Simulation summary

r²SCAN predicts that orthorhombic Zr5Ge2As2 (Cmce) has a formation energy from the elements of -1.10 eV per atom.
r²SCAN+U predicts that a (114)-oriented surface of scheelite-type EuMoO4 has a work function Φ of 4.04 eV.
r²SCAN predicts that trigonal MgCdO2 (P3m1) has a cell volume per atom of 14.0 Å³/atom.
r²SCAN predicts that tetragonal Fe14InSi (P4/mmm) has a maximum local magnetic moment of 2.97 Bohr magnetons, a volume magnetization μ0M of 2.19 T, a magnitude of the spin polarisation P at the Fermi energy of 45 % and an E(lowest non-FM order) − E(FM) of 44 meV per magnetic atom.